DFT results

Formula & Symmetry & measured & Theory & Result \\
\hline
tetragonal LaPtGe & #109 & - & the RPA on formation and cohesion (on PBEsol's orbitals) & formation energy by the RPA -1.08 eV per atom \\
orthorhombic Gd2CuO4 & #64 & - & DFT (r2SCAN) & density 8.14 g/cm³; energy above competing phases -3 meV/atom; cohesive energy 6.21 eV/atom \\
rhombohedral FePd & #166 & FePd (CuAuI type, P4/mmm): ordered moment 2.85 μB (for Fe); FePd (L1_0, P4/mmm): saturation magnetisation 1.382 T (298 K) & DFT (r2SCAN) & largest atomic moment 3.21 μB; magnetisation 1.43 T; size of the spin polarisation at Fermi level 70 %; lead of parallel spins over the best other order 59 meV per magnetic atom \\
cubic La2TeO6 & #225 & - & DFT (PBE) & net magnetic moment 0.00 μB per atom \\
triclinic MgVO3 & #2 & - & DFT (r2SCAN) & largest atomic moment 0.73 μB; magnetisation 0.00 T; lead of parallel spins over the best other order -14 meV per magnetic atom \\
monoclinic AgNi2O4 & #10 & - & DFT (r2SCAN) & density 5.83 g/cm³; energy above competing phases -6 meV/atom; cohesive energy 4.21 eV/atom; states at Fermi level 0.07 per eV per atom \\
monoclinic LiHo(CN2)2 & #12 & - & r2SCAN+rVV10 & shear modulus 21.5 GPa; Young's modulus 58 GPa \\
orthorhombic BaVS3 & #36 & - & hybrid DFT (HSE06) & calculated band gap 1.39 eV \\